Computed values

crystal	symmetry	functional	remark	mixing energy relative to InSe and AlSe in the P63/mmc structure [meV atom⁻¹]
AlIn7Se8	Cm	PBEsol+D3(BJ)	doubtful: it includes the strain energy of another functional's geometry	3.241